First-principles data

Q: What does r2SCAN+rVV10 give for K3BeCl5 in #140?
A: The average Bader charge of K is 0.86 e, the average Bader charge of Be is 1.72 e and the average Bader charge of Cl is -0.86 e.

Q: What does r2SCAN+U give for pyrochlore Er2V2O7?
A: The average Bader charge of Er is 2.23 e, the average Bader charge of V is 2.26 e and the average Bader charge of O is -1.28 e.